Simulation summary

With DFT-PBEsol, we obtain for neutral antisite tungsten on the tantalum sublattice in ordered Ta0.5Nb0.5W (space group Fm-3m, cubic) (32-atom host supercell, chemical potentials taken from the elemental phases) a defect formation energy of -0.08 eV.

With rVV10, we obtain for a neutral selenium-site vacancy (site 2 of 5) in ordered TaMoSe2.5Te1.5 (space group P3m1, trigonal) (36-atom host supercell, chemical potentials taken from the elemental phases) a defect formation energy of 3.07 eV.